Calculations on rhombohedral LiAlC2O6 (space group R-3, #148) with mBJ (remark: doubtful) yield a hole mass (harmonic mean over directions) of 4.096 m_e.